First-principles data

[r²SCAN+rVV10] tetragonal (P4mm) PbZr0.5Ti0.5O3(001) sandwiched between short-circuited Rh(001) electrodes, 16 cation planes thick, ending in (Zr,Ti)O2 below and PbO above, ordered alloy, fcc Rh strained to fit the film, single domain, polarized toward the top interface, at the interface that the polarization points toward (remark: not checked against measurements; the electrode is strained by up to 6.0%): areal density of contacts from the film's O to the electrode's Rh = 3.1 per nm², shortest length of contacts from the film's O to the electrode's Rh = 2.00 Å, mean length of contacts from the film's O to the electrode's Rh = 2.00 Å, areal density of contacts from the film's Pb to the electrode's Rh = 25.2 per nm², shortest length of contacts from the film's Pb to the electrode's Rh = 2.76 Å, mean length of contacts from the film's Pb to the electrode's Rh = 3.04 Å